Cu2CdSiSe4 (space group I-42m) by rSCAN (remark: doubtful: it includes the strain energy of another functional's geometry) => heat of formation -0.5 eV per atom